Simulation summary

## NbOI3 (niobium oxytriiodide) [C2]
r²SCAN+rVV10 results
mass per unit volume: 5.19 g/cm3
formation energy with respect to competing phases: 1 meV/atom
E_coh: 4.00 eV per atom

## BaNbCN [P4/nmm]
DFT (r2SCAN) results
mass per unit volume: 6.07 g/cm3
formation energy with respect to competing phases: 43 meV/atom
E_coh: 6.04 eV per atom
N(E_F): 0.09 per eV per atom

## In2ZnK2Cs2As4 [Pccm]
DFT (r2SCAN) results
mass per unit volume: 4.30 g/cm3
formation energy with respect to competing phases: 39 meV/atom
E_coh: 2.46 eV per atom

## Ni4CaO8 [R-3m]
r²SCAN+U+rVV10 results
mass per unit volume: 4.37 g/cm3
formation energy with respect to competing phases: 46 meV/atom

## VNi7La16O24F16 [P-1]
r²SCAN+U results
mass per unit volume: 6.46 g/cm3

## WAlO4 [I41md]
DFT (r2SCAN) results
mass per unit volume: 7.58 g/cm3
formation energy with respect to competing phases: 87 meV/atom
E_coh: 6.43 eV per atom
lab value: WAlO4 (C2/m): density = 7.69 g/cm³ (single crystal)

## VAuO4 [Imma]
DFT (r2SCAN) results
mass per unit volume: 6.90 g/cm3
formation energy with respect to competing phases: 349 meV/atom
E_coh: 4.40 eV per atom

## Al2ZnSiN4 [Cmc21]
DFT (r2SCAN) results
mass per unit volume: 4.09 g/cm3
E_coh: 5.33 eV per atom